Computed values

Q: What does r²SCAN+rVV10 give for SiH2 on an initially clean (010) face of NiSi, orthorhombic Pnma cell, shortest axis b (coverage 0.89 per nm², intact) (remark: not checked against measurements; the thin slab distorts; the surface is metastable, as it has a lower form; at best metastable, as a reacted form is lower in r2SCAN+rVV10; a bond of the surface opens)?
A: The adsorption energy (negative if bound) is -4.10 eV.

Q: What does r2SCAN meta-GGA give for a random zinc-blende ZnSe0.5S0.5 alloy?
A: The lattice constant a is 5.527 Å, the mean Se-Zn bond length is 2.441 Å and the mean S-Zn bond length is 2.348 Å.

Q: What does r²SCAN+rVV10 give for a single Mo adatom on Ru(0001) with Au in a quarter of its top layer (remark: the program warned about an electronic state; the slab's magnetism may be an artefact; the added element's arrangement is assumed)?
A: The energy change on exchange with a surface atom is -0.942 eV.

Task: estimate the DFT (PBEsol) result for Nb on Si's site paired with one Si vacancy in NbSi2 (P6222) (remark: the same calculation in r2SCAN missed its lab check on diffusion in compounds; a lower path may exist).
Answer: migration barrier (in the basal plane) 2.30 eV and activation energy of diffusion, formation plus migration (in the basal plane, stoichiometric crystal at 300 °C) 6.64 eV